First-principles data

formula; space group; case; method; remark; result
MgZn4O5; P3m1; (11-21) surface; r2SCAN; may be polar; E_surf 1.36 J/m2
K2TlGdI6; P21/c; -; r2SCAN+rVV10; the magnetic order is undecided; magnetic moment per atom 0.70 μ_B/atom
orthorhombic Bi2SeS2; Pnma, no. 62; -; r2SCAN with independent particles and HSE06's gap, at long wavelengths; -; "independent-particle birefringence Δn in the long-wavelength limit 0.414; static refractive index in the independent-particle approximation 3.30"
Cs2PdAs2; Cmcm; -; HSE06; -; heat of formation -0.62 eV/atom
Ag2ZnGeTe4; I-4; wavelength: 1150, thickness: 1500, diameter: 30, bias: 3, gap: HSE06, bands: hse06, hole mobility: 120; AMSET (on HSE06's bands); with an input set by hand; electron drift mobility in the photodiode 1848.3 cm²/(V s)
tetragonal Pt4KGe2; P4_2/mnm, no. 136; -; r2SCAN, harmonic; -; single-axis r.m.s. atomic displacement √⟨u²⟩ of Ge at T = 298 K (r2SCAN meta-GGA) 0.0779 Å
monoclinic Hf8C4N3; C2/m, no. 12; -; r2SCAN; -; magnetic moment per atom 0.00 μ_B/atom
tetragonal BiLaBa; I4/mmm, no. 139; gap: HSE06, wavelength: 365, period: 100, width: 30, height: 150; Meep, on PBEsol; -; "WGP ER (λ = 365 nm) 25.5 dB; transmittance of the wire-grid polariser at a wavelength of 365 nm 65 %"
kusachiite (CuBi2O4); -; -; r2SCAN+rVV10; -; heat of formation -1.22 eV/atom
rhombohedral MgB; R-3m, no. 166; -; r2SCAN; -; "mass per unit volume 2.31 g cm⁻³; energy relative to the most stable decomposition products 11 meV/atom; cohesive energy of the solid 4.08 eV/atom; electronic DOS g(EF) 0.22 per eV per atom"
tetragonal AlCd2AgSe4; I-42m, no. 121; -; r2SCAN; -; magnetic moment per atom 0.00 μ_B/atom
scheelite-type NdAsO4; -; -; r2SCAN, of the electrons alone, at long wavelengths; -; "optical anisotropy Δn 0.027; refractive index 1.925"
tetragonal Sn2Cs3I7; I4/mmm, no. 139; -; HSE06; -; calculated band gap 1.09 eV
ZnAlON; Pna21; temperature: 300; r2SCAN; -; c-axis lattice thermal conductivity at room temperature from the Boltzmann transport equation with r2SCAN 20.00 W/(m·K)
Ca3As2P; P-62m; -; r2SCAN+rVV10; -; heat of formation -1.29 eV/atom
hexagonal Sn3BaO4; P-62c, no. 190; -; at 0 K, r2SCAN; -; "largest clamped electro-optic coefficient 2.25 pm/V; best-direction ratio of clamped n³r to the dielectric constant along the field 2.37 pm/V; maximum clamped electro-optic figure of merit n³r 28.1 pm/V"
Ti3VN4; Pm-3m; -; r2SCAN; -; "maximum local magnetic moment 1.53 Bohr magnetons; μ0M 0.00 T; magnitude of the spin polarization at the Fermi level 0.00 %; energetic preference for ferromagnetism over the lowest-lying alternative ordering -223 meV per magnetic atom"
chalcopyrite BeSiAs2; -; -; Boltzmann equation in r2SCAN; -; "relative coherence contribution to the lattice thermal conductivity at room temperature (BTE, r2SCAN) 0.38 %; max-to-min anisotropy ratio of the phonon thermal conductivity at room temperature from r²SCAN BTE calculations 1.01; lattice thermal conductivity along the least conductive direction at room temperature (BTE, r2SCAN) 123.53 W/(m·K); ⟨Γ/ω⟩ (phonon BTE, r2SCAN, 300 K) 0.21 %; direction-averaged lattice contribution to the thermal conductivity at room temperature from Boltzmann transport theory at the r2SCAN level 123.99 W/(m·K)"
h-InYO3; -; temperature: 300, carriers: electrons, doping: 19; r2SCAN; -; "μe (AMSET, 300 K, second-best axis) 109 cm²/(V s); polar optical phonon (POP) fraction of intrinsic electron scattering at room temperature 99 %; polar optical phonon scattering rate of electrons in the pure crystal at room temperature 39.6 per ps; electron mobility at n = 10¹⁹ cm⁻³ and 300 K (AMSET) 93 cm²/(V s); electrical conductivity at an electron concentration of 10¹⁹ cm⁻³ and 300 K (AMSET) 149 S/cm; peak n-type thermoelectric power factor S²σ at room temperature along the most favorable axis, from AMSET 3.7 μW/(cm K²)"
rhombohedral Co15Fe2Y2; R-3m, no. 166; -; r2SCAN; -; "modulus of elasticity in shear 66 GPa; E-modulus 174 GPa"
Ca5Si2N6; C2/c; -; r2SCAN; -; "mass per unit volume 3.07 g cm⁻³; energy relative to the most stable decomposition products -31 meV/atom; cohesive energy of the solid 5.08 eV/atom"
tetragonal AuKSe2; P4/mbm, no. 127; -; strained cells' stresses (r2SCAN+rVV10); -; longitudinal elastic constant supplied to AMSET 47 GPa
tetragonal GaCd2CuTe4; I-42m, no. 121; -; derived from AMSET without the carriers' screening of phonons (r2SCAN's bands fitted to HSE06's, with spin-orbit coupling), and from the phonons' Boltzmann equation (r2SCAN+rVV10); -; ZT_max (p-type, T = 600 K, κph scaled from 300 K) 0.411
rhombohedral AgCuBa2; R3m, no. 160; -; r2SCAN+rVV10; -; heat of formation -0.10 eV/atom